DFT results

PBEsol predicts that a kink in the A step (close-packed, with a square microfacet) on the (111) surface of Co (Fm-3m) (unreconstructed, from the vicinal (9 7 13) surface with kinks 6.1 Å apart and terraces 8.2 Å wide, mean over the Co atoms with 9 neighbours within 2.94 Å) has an atomic shift from the bulk-truncated position perpendicular to the vicinal plane (positive toward the vacuum) of -0.05 Å, an average change from bulk in the lengths of bonds to neighboring atoms of -1.0 %, a mean energy of the filled d states (E$_F$ set to zero) of -2.09 eV and an on-site magnetic moment m of 1.71 Bohr magnetons.